Formula	Symmetry	Case	Functional	Remark	Isotropic ¹⁷⁷Hf hyperfine coupling a [MHz]	Axial ¹⁷⁷Hf hyperfine coupling b (A∥ = a + 2b) [MHz]
monoclinic HfO2	P21/c	W on Hf's site next to Zr on Hf's site, charge 0, spin 1, about C1 symmetry, nucleus: Hf with 7 O at 2.05 to 2.24 Å, 3.42 Å from the atom with the most spin	r2SCAN on HSE06 geometries	hardly checked against measurements for such a metal; the isotropic part lacks core polarization	5.30	0.19